When lead hafnate (#160) is calculated with r2SCAN, the lattice parameter a is 5.855 angstrom and the unit cell dimension c is 7.273 angstrom.

When Rh at the Se position (Rh_Se) in beta-indium monoselenide (substitution level 1/16) is calculated with r2SCAN+rVV10, the lattice parameter a is 4.030 angstrom, the unit cell dimension c is 16.17 angstrom, the average distance from the dopant site to its 3 nearest neighbors is 2.599 angstrom and the relative change in mean atomic volume is -4.288 %.

When CaZn (CrB type, Cmcm) is measured, the density is 3.23 g/cm³ (X-ray density, X-ray diffraction). When CaZn intermetallic (#166) is calculated with r2SCAN, the lattice parameter a is 4.364 angstrom, the unit cell dimension c is 21.06 angstrom, the calculated density is 3.025 g cm⁻³, the ⟨dNN⟩ is 2.823 angstrom and the shortest interatomic distance is 2.520 angstrom.

We ran r2SCAN on Bi at the S position (Bi_S) in indium monosulfide (#58) (substitution level 1/16) and found that its lattice parameter a is 4.949 angstrom, its unit-cell edge length b is 10.58 angstrom, its unit cell dimension c is 4.002 angstrom, its average distance from the dopant site to its 3 nearest neighbors is 2.865 angstrom and its relative change in mean atomic volume is 5.411 %.

When Pd substituting for Ni (site 3 of 5) in Fe4Co3Ni9 (P-4m2) (5.56% Pd) is calculated with r2SCAN, the lattice parameter a is 3.550 angstrom, the unit cell dimension c is 13.99 angstrom, the average distance from the dopant site to its 12 nearest neighbors is 2.542 angstrom and the relative change in mean atomic volume is 1.428 %.

When Nb at the Ti position (Nb_Ti) in TiHf2GeO8 (#47) (substitution level 1/4) is calculated with r2SCAN, the lattice parameter a is 3.085 angstrom, the unit-cell edge length b is 6.590 angstrom, the unit cell dimension c is 6.692 angstrom, the average distance from the dopant site to its 6 nearest neighbors is 1.987 angstrom and the relative change in mean atomic volume is 1.062 %.

When Co at the Pt position (Co_Pt) (next to 4 Mg and 8 Pt) in MgPt6Bi intermetallic (#123) (substitution level 1/24) is calculated with r2SCAN, the lattice parameter a is 4.002 angstrom, the unit cell dimension c is 8.123 angstrom, the average distance from the dopant site to its 12 nearest neighbors is 2.754 angstrom and the relative change in mean atomic volume is -0.423 %.

When scandium aluminum nitride (ScAl4N5) (#71) is calculated with HSE06, the lattice parameter a is 2.909 angstrom, the unit-cell edge length b is 4.193 angstrom, the unit cell dimension c is 14.58 angstrom, the calculated density is 4.161 g cm⁻³, the ⟨dNN⟩ is 2.022 angstrom and the average nearest-neighbor distance around Sc (CN = 6) is 2.139 angstrom.